ordered SnZnSTe0.5Se0.5 (space group #6); r2SCAN+rVV10; mass per unit volume 5.069 g/cm³; average distance from each atom to its closest neighbor 2.567 Å; a 4.165 Å; b lattice parameter 4.077 Å; cell parameter along the c axis 12.32 Å; β angle of the conventional unit cell 90.23 degrees
Cs2KLa3TeSe5 (space group Cm); HISS+SOC; calculated energy band gap 2.87 eV
cesium silver chloride (Cs2AgCl7) (space group #139), under uniaxial strain of +2.4% in the [001] direction, other dimensions fixed; HSE; calculated minimum direct energy gap 1.867 eV
YIrZn intermetallic (space group #63); r²SCAN; electron-phonon coupling constant λ 0.386; electron MFP at 300 K 6.215 nm